crystal, symmetry, case, functional, remark, result
tetragonal NiCuAsO, "P4/nmm, tetragonal", on the lattice of PdCuAsO, PBEsol+DMFT, -, largest lasting moment of a d shell in the paramagnet 0.446 μB; largest instantaneous moment of a d shell 1.046 μB; mass enhancement of the quasiparticles 2.184
orthorhombic Mo2VReS8, "Imm2, orthorhombic", -, PBEsol+DMFT, -, largest lasting moment of a d shell in the paramagnet 0.052 μB; largest instantaneous moment of a d shell 1.781 μB
orthorhombic Fe6Pt5Ni, "Immm, orthorhombic", -, PBEsol+DMFT, -, largest lasting moment of a d shell in the paramagnet 2.504 μB; largest instantaneous moment of a d shell 2.763 μB
Mn3Si2Te6, P-31c, at 1.5 GPa, PBEsol+DMFT, not the ground state, largest lasting moment of a d shell in the paramagnet 3.893 μB; largest instantaneous moment of a d shell 3.984 μB